Crystal & Case & Functional & Shortest bond of Ce (at its best place at the wall) [Å] & Bader charge of Ce (at its best place at the wall) [e] & Shortest bond of Ce (in its preferred domain) [Å] & Bader charge of Ce (in its preferred domain) [e] \\
\hline
Ce in place of Hf at the 180° domain wall on (010) in polar orthorhombic (Pca21) Hf0.5Zr0.5O2 & with the tetragonal pattern kept and the polar layers in register, cations ordered in planes that alternate along c, charge 0, defect at (0, 0, 0) of the non-polar parent's cell, one defect per 53 Å² of wall & r²SCAN+rVV10 & 2.19 & 2.42 & 2.13 & 2.41 \\